- Au2CdAt4 [I-42m]: r2SCAN+rVV10 energy separation between the two highest valence bands 0.00 eV
- Ca3MgO4 [P4/mmm]: r2SCAN energy separation between the two highest valence bands 0.00 eV
- Cs3La2AcSe6 [C2/m]: r2SCAN+rVV10 energy separation between the two highest valence bands 0.00 eV
- Cs2YAcS4 [P2/m]: r2SCAN+rVV10 energy separation between the two highest valence bands 0.00 eV
- CsNaTl2Br8 [I-4]: r2SCAN+rVV10 energy separation between the two highest valence bands 0.00 eV
- Na3PtGa3O8 [R-3m]: r2SCAN energy separation between the two highest valence bands 0.00 eV
- PaON [F-43m]: r2SCAN energy separation between the two highest valence bands 1.00 eV
- laffittite (AgHgAsS3): r2SCAN energy separation between the two highest valence bands 0.11 eV
- Ba2GaSbO6 [Fm-3m]: r2SCAN energy separation between the two highest valence bands 0.00 eV
- demicheleite-(Cl) (BiSCl) [Pnma]: r2SCAN+rVV10 energy separation between the two highest valence bands 0.30 eV
- GeF3 [P42/mcm]: r2SCAN energy separation between the two highest valence bands 0.44 eV
- Cs4Pm3HoS8 [R-3m]: r2SCAN+rVV10 energy separation between the two highest valence bands 0.00 eV
- Lu2CAt2 [P-3m1]: r2SCAN+rVV10 energy separation between the two highest valence bands 0.00 eV
- PaSbH2 [R-3m]: r2SCAN energy separation between the two highest valence bands 0.00 eV
- K2UO2(C2O4)(SO4)·3H2O [P-1]: r2SCAN+U energy separation between the two highest valence bands 0.05 eV
- C7H6N4S3 [P21]: r2SCAN+rVV10 energy separation between the two highest valence bands 0.00 eV
- Li5ReN4 [Pmmn]: r2SCAN energy separation between the two highest valence bands 0.00 eV
- Bi2P4O13 [C2/c]: r2SCAN energy separation between the two highest valence bands 0.00 eV
- ordered Hg0.5Zn0.5Se [R3m]: r2SCAN+rVV10 energy separation between the two highest valence bands 0.00 eV
- In(SH)S [Pmn21]: r2SCAN energy separation between the two highest valence bands 0.17 eV
- K3Al(PO4)2 [C2/m]: r2SCAN energy separation between the two highest valence bands 0.18 eV
- Tl4TmBi3S8 [R-3m]: r2SCAN+rVV10 energy separation between the two highest valence bands 0.29 eV
- Sr2B5O9(OH) [P21/c]: r2SCAN energy separation between the two highest valence bands 0.00 eV
- Ba4AsNI2 [P2/m]: r2SCAN+rVV10 energy separation between the two highest valence bands 0.00 eV
- C9H4S4 [C2/c]: r2SCAN+rVV10 energy separation between the two highest valence bands 0.00 eV
- Na3CaB5O10 [P-1]: r2SCAN energy separation between the two highest valence bands 0.11 eV
- Y2O3 [Pbca]: r2SCAN energy separation between the two highest valence bands 0.00 eV
- C28H18N4O8Zn2 [P-1]: r2SCAN+rVV10 energy separation between the two highest valence bands 0.01 eV
- AgCuIn2S4 [I-42m]: r2SCAN energy separation between the two highest valence bands 0.00 eV
- RbBi2(SeO3)F5 [P21/c]: r2SCAN energy separation between the two highest valence bands 0.34 eV
- AgCd2IO6 [R3]: r2SCAN energy separation between the two highest valence bands 0.00 eV
- Ga3Te3I [Pnma]: r2SCAN+rVV10 energy separation between the two highest valence bands 0.00 eV